1. a single Cu adatom on one layer of pseudomorphic Ru on Cu(111): PBEsol (remark: the same calculation in r2SCAN+rVV10 missed its lab check on metal adatoms; the adatom is metastable, as it's lower once it enters or rearranges the surface; the adatom is partly embedded, or the surface buckles under it; the added element's arrangement is assumed) adsorption energy relative to the free atom (negative = bound) -4.093 eV